First-principles data

* Au4AgCu2 (space group Pbam): r2SCAN meta-GGA DOS within ~0.4 eV of EF 0.296 states/eV per atom
* LaCuO3 (space group R-3c), Te_{Cu}, 1 in every 8 substituted: HSE06 hybrid DFT DOS within ~0.4 eV of EF 0.108 states/eV per atom
* La2YSnN (space group P2/m), Sc substituting for Y, 1 in 6: DFT (PBEsol) DOS within ~0.4 eV of EF 0.719 states/eV per atom
* Ta2Sn2S7Se (space group P3m1): r2SCAN+D3(BJ) DOS within ~0.4 eV of EF 0.290 states/eV per atom